According to DFT-PBEsol, strontium hydride fluoride (F-43m) (+0.75% biaxial strain in the (001) plane) has a density of 3.682 g/cm³, a mean distance to the nearest neighbour of 2.508 Å, a shortest distance from Sr to its first shell of neighbours of 2.508 Å, a longest distance from Sr to its first shell of neighbours of 2.508 Å and a strain normal to the (001) plane of -0.511 %.

At the DFT-PBE level, SnSiC2 (P-4m2) shows a density of 5.380 g/cm³, a mean distance to the nearest neighbour of 1.997 Å, a lattice constant a of 3.328 Å, a lattice constant c of 4.760 Å and a mean distance from the Sn site to its 4 nearest neighbours of 2.160 Å.

According to DFT-PBE, ordered Rb3OCl0.5I0.5 (P4/mmm) has a density of 3.347 g/cm³, a mean distance to the nearest neighbour of 3.018 Å, a lattice constant a of 5.598 Å, a lattice constant c of 11.19 Å and a mean distance from the Rb site to its 2 nearest neighbours of 2.799 Å.

At the DFT-r2SCAN level, Mg3SeTe2 (C222) shows a density of 4.075 g/cm³, a mean distance to the nearest neighbour of 2.727 Å, a lattice constant a of 4.398 Å, a lattice constant b of 7.348 Å, a lattice constant c of 10.27 Å and a mean distance from the Mg site to its 4 nearest neighbours of 2.757 Å.

According to DFT-PBEsol, AuCu3-type lanthanum tristannide (+0.75% uniaxial strain along [001]) has a density of 7.741 g/cm³, a mean distance to the nearest neighbour of 3.337 Å, a shortest distance from Sn to its first shell of neighbours of 3.337 Å, a longest distance from Sn to its first shell of neighbours of 3.354 Å and a mean transverse strain of -0.251 %.

According to DFT-PBE, AuCu2In (F-43m) has a density of 11.34 g/cm³, a mean distance to the nearest neighbour of 2.753 Å, a lattice constant a of 6.358 Å and a mean distance from the In site to its 8 nearest neighbours of 2.753 Å.

According to DFT-PBE, ordered Cd2PbS2.5Te0.5 (P3m1) has a density of 5.250 g/cm³, a mean distance to the nearest neighbour of 2.665 Å, a lattice constant a of 4.265 Å, a lattice constant c of 23.13 Å and a mean distance from the Pb site to its 4 nearest neighbours of 2.965 Å.

At the DFT (LDA) level, CuO (F-43m) shows a density of 6.193 g/cm³, a mean distance to the nearest neighbour of 1.906 Å, a lattice constant a of 4.402 Å and a mean distance from the Cu site to its 4 nearest neighbours of 1.906 Å. When CuO (C2/c) is measured, the density is 6.4 g/cm³ (293 to 298 K).

According to DFT-PBEsol, TiGeSi (Pmc21) has a density of 5.458 g/cm³, a mean distance to the nearest neighbour of 2.531 Å, a lattice constant a of 3.571 Å, a lattice constant b of 8.636 Å, a lattice constant c of 5.863 Å and a mean distance from the Ti site to its 9 nearest neighbours of 2.671 Å.

According to DFT-PBE, WPtSi (Pnma) has a density of 15.30 g/cm³, a mean distance to the nearest neighbour of 2.398 Å, a lattice constant a of 6.014 Å, a lattice constant b of 4.012 Å, a lattice constant c of 7.322 Å and a mean distance from the W site to its 15 nearest neighbours of 2.933 Å.

At the DFT (LDA) level, AgNO3 (R-3c) shows a density of 4.770 g/cm³, a mean distance to the nearest neighbour of 1.472 Å, a lattice constant a of 5.019 Å, a lattice constant c of 16.26 Å and a mean distance from the Ag site to its 6 nearest neighbours of 2.349 Å. Measurements on it find a = 5.203, c = 17.045 Å (calcite type (NaNO3 structure), hexagonal cell, 437 K). Measurements on AgNO3 (orthorhombic, Pbca) find a density of 4.35 g/cm³.

At the DFT-PBE level, ordered Cd0.2Hg0.8Se (I-4m2) shows a density of 7.097 g/cm³, a mean distance to the nearest neighbour of 2.707 Å, a lattice constant a of 4.438 Å, a lattice constant c of 31.11 Å and a mean distance from the Hg site to its 4 nearest neighbours of 2.715 Å.